We ran HSE06 on r2SCAN geometries on an O atom (bonded to 1 In, 1 Ga and 1 Zn; 3.87 Å from the defect) at interstitial H (charge -1; as a hydroxyl; nearest metals Zn at 2.3 Å, Zn at 2.4 Å, In at 3.0 Å, Ga at 3.0 Å and In at 3.0 Å) in amorphous InGaZnO₄ cooled from the melt at 270 K/ps (remark: such values missed their lab check; a learned potential made the glass; metals trap two of the electrons, and in HSE06 such forms are almost never as stable as charge +1) and found that its quadrupole coupling C_Q of ¹⁷O is 4.02 MHz.